At the HSE06 on r2SCAN geometries level, an O atom (neighbours Ga at 1.82 Å (which has 4 O), Zn at 1.97 Å (3 O), Zn at 2.02 Å (5 O); 2.73 Å from the defect) at an O vacancy holding one H (charge +1; as H on metal; the missing O was bonded to 1 In, 1 Ga and 1 Zn; nearest metals In at 1.7 Å, Ga at 2.1 Å, Zn at 2.2 Å, Zn at 2.8 Å and Ga at 3.0 Å) in a-InGaZnO4 (cooling rate 3 K/ps) (remark: such values missed their lab check; a learned potential made the glass) shows a NQCC C_Q for ¹⁷O of 3.66 MHz and an electric field gradient asymmetry parameter of 0.19.